DFT results

[derived from a search for surface states (r2SCAN+rVV10)] LuPrSe3 (Pnma) (remark: may differ on a face or cut of like energy; 4f levels left out): semi-local surface gap normalised to the bulk value, Eg,surf/Eg,bulk = 91 %
[derived from a search for surface states (r2SCAN)] Ba8O24Sb4Zr3 (P-3m1): semi-local surface gap normalised to the bulk value, Eg,surf/Eg,bulk = 91 %
[derived from a search for surface states (r2SCAN)] In4O9Sc2 (P-3c1) (remark: may differ on a face or cut of like energy): semi-local surface gap normalised to the bulk value, Eg,surf/Eg,bulk = 89 %
[derived from a search for surface states (r2SCAN)] AlAsSeZn (Pmn21): semi-local surface gap normalised to the bulk value, Eg,surf/Eg,bulk = 99 %
[derived from a search for surface states (r2SCAN)] AlInP2 (I-42d) (remark: may differ on a face or cut of like energy): semi-local surface gap normalised to the bulk value, Eg,surf/Eg,bulk = 84 %
[derived from a search for surface states (r2SCAN)] dolomite-type B2BaO6Sn: semi-local surface gap normalised to the bulk value, Eg,surf/Eg,bulk = 75 %
[derived from a search for surface states (r2SCAN)] Ga2O6Sr3 (P21/c) (remark: may differ on a face or cut of like energy): semi-local surface gap normalised to the bulk value, Eg,surf/Eg,bulk = 95 %
[derived from a search for surface states (r2SCAN)] MgZn3Se4 (I-42m) (remark: may differ on a face or cut of like energy): semi-local surface gap normalised to the bulk value, Eg,surf/Eg,bulk = 99 %
[derived from a search for surface states (r2SCAN)] Be2GeN4Si (I-4) (remark: may differ on a face or cut of like energy): semi-local surface gap normalised to the bulk value, Eg,surf/Eg,bulk = 62 %
[derived from a search for surface states (r2SCAN)] Cd5S4Te (I-4m2) (remark: may differ on a face or cut of like energy): semi-local surface gap normalised to the bulk value, Eg,surf/Eg,bulk = 100 %
[derived from a search for surface states (r2SCAN)] calcite LuBO3 (R-3c): semi-local surface gap normalised to the bulk value, Eg,surf/Eg,bulk = 86 %
[derived from a search for surface states (r2SCAN)] AsP3Sn2Zn2 (C2) (remark: may differ on a face or cut of like energy): semi-local surface gap normalised to the bulk value, Eg,surf/Eg,bulk = 71 %